At the r2SCAN level, TiMoS$_4$ (P-6m2, hexagonal) (remark: doubtful: it includes the strain energy of another functional's geometry) shows an enthalpy of formation of -1.14 eV atom⁻¹.
At the PBE level, Ta4CN (P-3) (remark: doubtful: it includes the strain energy of another functional's geometry) shows an enthalpy of formation of -0.85 eV atom⁻¹.
At the MACE-MPA-0 (machine-learned potential) level, Si7C4Ge3 (Imm2) shows an enthalpy of formation of 0.19 eV atom⁻¹.
At the vdW-DF-cx level, Sn$_5$CdS$_6$ (Cmm2, orthorhombic) (remark: doubtful: it includes the strain energy of another functional's geometry) shows an enthalpy of formation of -0.43 eV atom⁻¹.
At the PBEsol level, Al$_2$GaInSe$_6$ (R3, rhombohedral) shows an enthalpy of formation of -0.61 eV atom⁻¹.
According to MACE-MPA-0+D3(BJ) (machine-learned potential), LaKTe$_2$ (R-3m, rhombohedral) has an enthalpy of formation of -1.48 eV atom⁻¹.
At the PBE level, L11 CuPt (R-3m, rhombohedral) shows an enthalpy of formation of -0.16 eV atom⁻¹.
According to PBEsol, Al$_5$Pt$_3$Co$_2$ (Cmmm, orthorhombic) has an enthalpy of formation of -0.78 eV atom⁻¹.
According to r2SCAN, Al$_2$GaScN$_4$ (P-42m, tetragonal) has an enthalpy of formation of -1.39 eV atom⁻¹.
According to PW91, NbTaLiKO$_6$ (R3, rhombohedral) has an enthalpy of formation of -2.67 eV atom⁻¹.
According to PBE, Li$_4$AsI (I4/mmm, tetragonal) has an enthalpy of formation of -0.58 eV atom⁻¹.
According to r2SCAN+D3(BJ)+SOC, ordered GeS$_{0.5}$Se$_{1.5}$ (P3m1, trigonal) (remark: doubtful: it includes the strain energy of another functional's geometry) has an enthalpy of formation of -0.20 eV atom⁻¹.